Computed values

With HSE06 on r2SCAN geometries, we obtain for an O atom (bonded to 3 In and 1 Zn; 2.93 Å from the defect) at interstitial H (charge -1; as a hydroxyl; nearest metals Zn at 2.4 Å, In at 2.5 Å, In at 2.6 Å, In at 2.9 Å and In at 3.1 Å) in amorphous In-Ga-Zn oxide (In:Ga:Zn = 5:1:3) (remark: such values missed their lab check; a learned potential made the glass; it may ionize in a larger cell; metals trap two of the electrons, and in HSE06 such forms are almost never as stable as charge +1; includes a lasting rearrangement of the glass; the sign means little, as η is near 1) a quadrupole coupling C_Q of ¹⁷O of -1.18 MHz. Calculations on PbNb3S6 (space group P63/mcm) (r2SCAN structure) with r2SCAN + SOC yield a ballistic conductance per area (across the (0001) plane) of 0.0456 ×10¹⁵ S/m², a ballistic conductance per area (across the (10-10) plane) of 0.241 ×10¹⁵ S/m², a ballistic conductance per area (across the (11-20) plane) of 0.242 ×10¹⁵ S/m² and a ballistic conductance per area (across the (10-11) plane) of 0.229 ×10¹⁵ S/m². Calculations on 1-octanethiol adsorbed on clean TiN(100) (slab cell with a surface area of 1.78 nm²) with optB88-vdW//r2SCAN+rVV10 (remark: not checked against measurements) yield a molecular adsorption energy (negative if bound) of -1.56 eV. Calculations on Mo$_{3}$B$_{2}$ (space group #127) with r2SCAN+rVV10//rev-vdW-DF2 (remark: not checked against measurements) yield a harmonic enthalpy of formation at 298 K of -0.423 eV/atom.